Computed values

- clean TiN(100) slab, surface Ti atom (bonded to 5 N, and to N of the adsorbate; level with the adsorbate-free surface's top heavy atom; one of 3 alike) beside reacted Sn(NMe2)4 (split into C6H18N3Sn (on Ti) and C2H6N (on Ti)), coverage 0.86 per nm²: PBEsol ΔSCF on r2SCAN+rVV10 geometries (remark: its lab check passed, but had no case like this; other products may be lower) Ti 2p3/2 relative binding energy (substrate line set to zero) 0.27 eV
- TiSi2(001) (Strukturbericht C54, clean surface), surface Ti atom (bonded to 6 Si, and to O and N of the adsorbate; 0.1 Å above the adsorbate-free surface's top heavy atom) beside intact adsorbed NO, coverage 0.64 per nm²: PBEsol ΔSCF on r2SCAN+rVV10 geometries (remark: its lab check passed, but had no case like this; the thin slab distorts; the surface is metastable, as it has a lower form; at best metastable, as a reacted form is lower) Ti 2p3/2 relative binding energy (substrate line set to zero) 0.78 eV
- chlorinated rutile TiO2(110), with 2.6 terminal Cl and 2.6 bridging Cl per nm², surface Ti atom (bonded to 4 O and 2 Cl; 2.6 Å below the surface's top heavy atom): r2SCAN ΔSCF on r2SCAN+rVV10 geometries (remark: its lab check passed, but had no case like this; the substrate's Ti line converged slowly; less sure, as electrons probably drifted into a level that the hole pulls down; less sure for a transition metal in a compound) Ti 2p3/2 relative binding energy (substrate line set to zero) -0.13 eV, relaxation contribution to the Ti 2p3/2 chemical shift with respect to the substrate peak 0.05 eV
- a-Al2O3 (7.2 OH/nm²), Ti atom (bonded to 4 Br, and to 2 O of the surface) of intact adsorbed TiBr4, coverage 0.90 per nm²: PBEsol ΔSCF on r2SCAN+rVV10 geometries (remark: not checked against measurements; one small patch, and a learned potential made the glass; the surface is metastable, as it has a lower form; partly dissociated, with a bond stretched by over 18%; a bond of the surface opens; less sure, as electrons probably drifted into a level that the hole pulls down; less sure for a transition metal in a compound) Ti 2p3/2 BE shift from Ti with 4 bonded Br neighbors in TiBr4 vapor -1.57 eV